Computed values

- matlockite-type BaFCl(100) (space group P4/nmm, no. 129), 10.9 Å film: HSE06 computed Eg 6.01 eV
- Hf4SSe3Te4 (space group Pm), neutral Hf vacancy (site 1 of 4), 24-atom cell: PBE0+SOC computed max. energy gap near EF 0.704 eV, computed energy separation between the highest filled and lowest empty states 0.704 eV
- YLaO2, (11-20)-oriented film, about 13 Å thick (on the ordered crystal's own axes): PBEsol E_vac − EF 2.39 eV
- K2NaMnCl6 (space group I4/m), neutral Cl interstitial, 30-atom cell: r²SCAN max. atomic spin moment ms 3.734 μB
- monoclinic Al2In2N3Sb (space group Pm, no. 6), C(N) (site 3 of 6), 1 in 12: HSE06 (remark: doubtful: it includes the strain energy of another functional's geometry) energy of substitution 1.59 eV
- trigonal RhTaBaO6(11-20) (space group P312, no. 149), 7.9 Å film: r²SCAN specific surface energy 0.68 J/m^2
- PdPtFe3Mn, (110)-oriented film, about 8 Å thick (on the ordered crystal's own axes): HSE12 computed Eg 0.00 eV
- monoclinic Ir3Ru3V2 (space group Pm, no. 6): r²SCAN cell parameter a 5.410 Å, unit-cell edge length b 4.282 Å, c-axis length 5.419 Å
- TiTa2Ru6Al3 (space group P-3m1), neutral Ru vacancy (next to 4 Al, 1 Ta and 3 Ti), 36-atom cell, from the pure elements: r²SCAN defect formation energy 3.01 eV
- tetragonal Ga2Ni9Mo (space group P4/mmm, no. 123), neutral V(Ga), 48-atom cell: r²SCAN near-Fermi-level density of states (DOS, window half-width ≈ 0.4 eV) 0.809 states/eV per atom
- CoNi (space group P-3m1), (10-11) surface, 8.2 Å film: PBEsol specific surface energy 3.08 J/m^2
- monoclinic OsSrO3(001) (space group C2/m, no. 12), 16.4 Å film: HSE06 computed lowest direct bandgap 0.580 eV
- SrCo3Ge2 (space group P6/mmm), As substituting for Ge, 1 in 12: LDA (remark: doubtful: it includes the strain energy of another functional's geometry) energy of substitution -0.33 eV
- VNi2Te3 (space group P21/m), sheet, 2 layers: HSE06+D3(BJ) computed Eg 0.00 eV
- monoclinic Ti2HfMgO7 (space group C2, no. 5): HSE06 cell parameter a 6.339 Å, unit-cell edge length b 8.840 Å, c-axis length 5.177 Å
- monoclinic FeSc2C2 (space group C2/m, no. 12): PBEsol+DMFT highest long-lived on-site d-electron moment in the paramagnetic (PM) phase 0.522 μB, max. d-shell μ_inst 1.789 μB